{"formula": "CsPrS2", "sg": "R-3m", "case": "Pr_i", "xc": "hybrid DFT (HSE06)", "remark": "4f levels left out", "transition level above valence band (+3/+2) [eV]": 2.15, "transition level below conduction band (+3/+2) [eV]": 0.85, "transition level above valence band (+2/+1) [eV]": 2.56, "transition level below conduction band (+2/+1) [eV]": 0.45, "transition level above valence band (+1/0) [eV]": 2.76, "transition level below conduction band (+1/0) [eV]": 0.25}
{"formula": "alpha-quartz SiO2", "sg": "P3_221", "case": "C_Si–Sn_Si", "xc": "hybrid DFT (HSE06)", "remark": "the host may rearrange around C_Si–Sn_Si(-1); the host may rearrange around C_Si–Sn_Si(-2)", "transition level above valence band (-1/-2) [eV]": 5.89, "transition level below conduction band (-1/-2) [eV]": 1.90}